First-principles data

- Pd<sub>2</sub>AuSn<sub>4</sub> [R-3m], (10-11) surface plane, 3.7 Å thin film: vdW-DF-cx work function 4.39 eV
- IrB [Cmcm], Cu<sub>Ir</sub> center, 1-in-16 replacement: BEEF-vdW density of states within about 0.4 eV of the Fermi level 0.207 states/eV per atom
- Ti<sub>2</sub>WCo<sub>3</sub>AlGe<sub>2</sub> [Pm]: GGA-PBEsol energy of formation -0.38 eV/atom
- SrPdRhGe<sub>2</sub> [P4/nmm], neutral N<sub>i</sub> center, periodic cell with 30 atoms: GGA-PBEsol density of states within about 0.4 eV of the Fermi level 0.391 states/eV per atom
- NbMnFeAl [F-43m], Ta<sub>Nb</sub> center, 1-in-8 replacement: GGA-PBEsol density of states within about 0.4 eV of the Fermi level 0.926 states/eV per atom, spin polarisation near the Fermi level -53.26 %, net spin moment of the cell 7.699 μB, largest spin moment on one atom 0.719 μB
- Hg<sub>3</sub>STe<sub>2</sub> [Imm2]: PET-MAD-S 1.6 (machine-learned potential) volume 32.1 Å³/atom
- CaRhNiSi<sub>2</sub> [I-4m2]: r²SCAN density of states within about 0.4 eV of the Fermi level 0.513 states/eV per atom
- ZrTiAs<sub>2</sub>Te<sub>2</sub> [Imm2], neutral Te<sub>Ti</sub> center, 30-atom supercell, elemental reference states: MACE-MPA-0 (machine-learned potential) defect formation energy 3.40 eV
- Ga<sub>3</sub>Al<sub>2</sub>PSb<sub>4</sub> [R3m], (11-20) surface plane, 6.4 Å thin film: HSE ionization energy 5.26 eV
- Ta<sub>7</sub>Mo [I4/mmm], (100) surface plane, 11.5 Å thin film: HSE work function 4.90 eV
- YbFe2 [P63/mmc], (10-10) surface, 8.6 Å film: GGA-PBEsol work function 2.98 eV
- Ag<sub>2</sub>Cu<sub>4</sub>Al [R3m], (11-20) surface plane, 4.1 Å thin film: GGA-PBEsol work function 4.52 eV